| formula | space group | system | method | result | measured |
|---|---|---|---|---|---|
| ordered MgSe0.5Te0.5 | R-3m, rhombohedral | uniaxial strain ∥ [1-100]: +0.5% | r2SCAN | unit-cell edge length a 4.051 Å; length of lattice vector c 19.77 Å; density ρ 4.539 g/cm3; average nearest-neighbor distance 2.824 Å; shortest Se–X distance (X in the first shell) 2.792 Å; longest Se–X distance (X = first-shell neighbor) 2.805 Å | - |
| Li2S3Sn | Imm2, orthorhombic | - | r2SCAN | unit-cell edge length a 3.910 Å; lattice constant b 11.94 Å; length of lattice vector c 5.664 Å; density ρ 2.873 g/cm3; average nearest-neighbor distance 2.387 Å | Li2S3Sn (monoclinic, C2/c): density = 3.507 g/cm³ (X-ray density) |
| Al3AsNP | P3m1, trigonal | at a pressure of 8 GPa | r2SCAN | unit-cell edge length a 3.566 Å; length of lattice vector c 8.922 Å; density ρ 3.394 g/cm3; average nearest-neighbor distance 2.105 Å; shortest P–X distance (X in the first shell) 2.246 Å; longest P–X distance (X = first-shell neighbor) 2.294 Å | - |
| MgHgO2 | R-3m | - | HSE06 | unit-cell edge length a 3.217 Å; length of lattice vector c 18.07 Å; density ρ 7.904 g/cm3; average nearest-neighbor distance 2.017 Å | - |